[r2SCAN] α-zirconium in P63/mmc: ΔH_f = 0.01 eV per atom